DFT results

AcCu₂GaS₄ (No. 23) by r2SCAN => VB1–VB2 splitting 1.75 eV